Simulation summary

## rhombohedral intermetallic Ta2BeCo3 [R-3m, rhombohedral]
DFT-HSE06 results
E_f: 0.09 eV/atom